According to r2SCAN meta-GGA, vacancy-assisted In migration in Al3Ni2 (P-3m1, no. 164) (starting from In_Ni + V_Ni, lowest-energy pair with In moved to the Al site) (remark: not checked against measurements; an upper bound; activation energies built on it missed their lab check) has an Em in the (001) plane of 2.62 eV, an upper bound on the migration barrier for three-dimensional diffusion of 3.03 eV and a highest transition-state energy among the impurity hops, referenced to the ground-state impurity–vacancy complex of 1.86 eV. At the ωB97X-D3(BJ) level, the bimolecular gas-phase exchange Ru(CH3)F4 + Al(CH3)3 → Ru(CH3)2F3 + Al(CH3)2F shows a r(Ru–F) of the reacting bond in the first reactant of 1.84 Å, a BO_Mayer(Ru–F) of the reacting bond in reactant 1 of 0.87, a Hirshfeld charge q_Ru in reactant 1 of 0.89 e, an internuclear distance of the reacting Al–C bond in the second reactant of 1.96 Å, an Al-C Mayer BO (reacting bond, reactant 2) of 1.05 and a net atomic charge of Al in the second reactant from Hirshfeld analysis of 0.59 e.